compound	symmetry	case	theory	remark	result	experiment
orthorhombic Al₅Sb₃Te₃	Pmm2, no. 25	-	Boltzmann equation in r2SCAN	-	share of the lattice thermal conductivity that is tunnelling between modes at 300 K by the Boltzmann equation in r2SCAN 0.61 %; ratio of the best direction's lattice thermal conductivity to the worst's at 300 K by the Boltzmann equation in r2SCAN 2.54; lattice thermal conductivity in r2SCAN at 300 K in the worst direction 5.40 W/(m K); mean width of the phonons, as a share of their frequency, at 300 K by the Boltzmann equation in r2SCAN 0.44 %; mean lattice thermal conductivity at 300 K by the Boltzmann equation in r2SCAN 8.81 W/(m K)	-
Li5PSe4Cl2	Amm2	(120) surface	r2SCAN+rVV10	perhaps lowered by a distortion	surface energy 0.35 J/m²	-
tetragonal GaBe₂CuS₄	I-42m, no. 121	-	Boltzmann equation in r2SCAN	-	share of the lattice thermal conductivity that is tunnelling between modes at 300 K by the Boltzmann equation in r2SCAN 0.74 %; ratio of the best direction's lattice thermal conductivity to the worst's at 300 K by the Boltzmann equation in r2SCAN 1.21; lattice thermal conductivity in its worst direction at 300 K by the Boltzmann equation in r2SCAN 17.55 W/(m K); mean width of the phonons, as a share of their frequency, in r2SCAN at 300 K 0.8 %; mean lattice thermal conductivity at 300 K by the Boltzmann equation in r2SCAN 20.05 W/(m K)	-
α-vanadia	-	-	Boltzmann equation in the hybrid HSE06+D3	-	ratio of the best direction's lattice thermal conductivity to the worst's at 300 K by the Boltzmann equation in HSE06 3.90; share of the lattice thermal conductivity that is tunnelling between modes at 300 K by the Boltzmann equation in HSE06 5.21 %; mean width of the phonons, as a share of their frequency, at 300 K by the Boltzmann equation in HSE06 2.32 %; lattice thermal conductivity in its worst direction at 300 K by the Boltzmann equation in HSE06 2.69 W/(m K); mean lattice thermal conductivity in HSE06 at 300 K 6.5 W/(m K)	thermal conductivity = 4.4 W/(m K) (298 K)
tetragonal Fe₅GeB₂	I4/mcm, no. 140	(112) slab	r2SCAN	-	surface energy 2.07 J/m²	-
hexagonal Fe₃Mn₂Ge	P6₃/mmc, no. 194	-	r2SCAN	-	bulk modulus 124 GPa	-
HfPt3	Pmmn	(100) surface	r2SCAN	-	surface energy 1.95 J/m²	-
cubic PdMgF₆	Fm-3m, no. 225	-	r2SCAN	-	shear modulus 37 GPa; Young's modulus 97 GPa	-
AgZn3GaS5	P1	-	HSE06	-	computed least direct gap 2.80 eV; computed band gap with spin-orbit coupling 2.79 eV; density 4.28 g/cm³; energy above competing phases 12 meV/atom	-
Sr3Ga2O6	I4/mmm	gap: HSE06, wavelength: 589, thickness: 500	r2SCAN with spin-orbit coupling, by independent particles and with the shift to HSE06's gap, at 589 nm	-	refractive index at 589 nm, if that lies below the direct gap with spin-orbit coupling 1.928; birefringence at 589 nm, if that lies below the direct gap with spin-orbit coupling 0.052	-
orthorhombic Ni₃ScB₂	Imma, no. 74	-	r2SCAN	-	density 6.62 g/cm³; energy above competing phases -1 meV/atom; cohesive energy 5.60 eV/atom; states at Fermi level 0.55 per eV per atom	-
orthorhombic CuNi₂Ti	Pmmn, no. 59	-	r2SCAN	-	computed band gap 0.00 eV	-
monoclinic Mn₃Ni₂O₈	C2/m, no. 12	temperature: 300	HSE06	without scattering by spins	lattice thermal conductivity in its best direction at 300 K by the Boltzmann equation in HSE06 31.55 W/(m K); mean lattice thermal conductivity with one isotope of each element at 300 K by the Boltzmann equation in HSE06 26.03 W/(m K); lattice thermal conductivity along a at 300 K by the Boltzmann equation in HSE06 16.24 W/(m K); lattice thermal conductivity along b at 300 K by the Boltzmann equation in HSE06 29.40 W/(m K); lattice thermal conductivity along c at 300 K by the Boltzmann equation in HSE06 30.91 W/(m K)	-
Ti4O	P2/c	-	r2SCAN	-	formation energy -1.21 eV per atom	-
Ca2ScPt7P3	I-4m2	-	the Boltzmann equation for a metal (r2SCAN, scaled by Ziman's formula, with PBEsol's spin-orbit correction)	-	phonon-limited resistivity at 77 K by Ziman's formula in r2SCAN, with any correction for spin-orbit coupling 10.45 μΩ cm	-
cubic Na₄Si₂₃	Pm-3n, no. 223	(100) slab	r2SCAN	-	surface energy 0.84 J/m²	-
monoclinic Zr₅YN₄	C2/m, no. 12	-	r2SCAN	-	density 6.59 g/cm³; energy above competing phases 76 meV/atom; cohesive energy 6.71 eV/atom; states at Fermi level 0.37 per eV per atom	-
rhombohedral WZrLi₂O₆	R3, no. 146	-	PBEsol	-	net magnetic moment 0.00 μB per atom	-
cubic indium zinc sulfide	Fd-3m, no. 227	temperature: 300	Boltzmann equation in r2SCAN	-	mean lattice thermal conductivity at 300 K by the Boltzmann equation in r2SCAN 6.42 W/(m K); lattice thermal conductivity in its worst direction at 300 K by the Boltzmann equation in r2SCAN 6.42 W/(m K); ratio of the best direction's lattice thermal conductivity to the worst's at 300 K by the Boltzmann equation in r2SCAN 1.00; mean width of the phonons, as a share of their frequency, at 300 K by the Boltzmann equation in r2SCAN 2.64 %; share of the lattice thermal conductivity that is tunnelling between modes at 300 K by the Boltzmann equation in r2SCAN 5.56 %	-
Nb3Ir	Pm-3n	(210) surface	r2SCAN	-	surface energy 2.82 J/m²	-
monoclinic W₂P₃	C2/m, no. 12	-	r2SCAN, for the best-conducting or the mean polarisation	above a zero of ε1 at 1.05 eV that is too damped to count	energy of the lowest plasmon for the best-conducting or the mean polarisation 23.16 eV	-
tetragonal ordered Mg₀.₂Hg₀.₈Te	I-4m2, no. 119	-	Boltzmann equation in the hybrid HSE06	k-mesh untested	ratio of the best direction's lattice thermal conductivity to the worst's at 300 K by the Boltzmann equation in HSE06 1.29; lattice thermal conductivity in its worst direction at 300 K by the Boltzmann equation in HSE06 0.88 W/(m K); mean lattice thermal conductivity in HSE06 at 300 K 1.05 W/(m K)	-
rhombohedral Ba₂N (dibarium nitride)	R-3m, no. 166	-	vdW-DF-cx	-	density 4.81 g/cm³; energy above competing phases -15 meV/atom; states at Fermi level 0.78 per eV per atom	-
paraelectric strontium bismuth tantalum oxide	I4/mmm, no. 139	-	BSE on r2SCAN	-	linear dichroism of the O K edge 1.50 Mb; depth of the O K edge's first peak under the conduction band by the Bethe-Salpeter equation -0.4 eV	-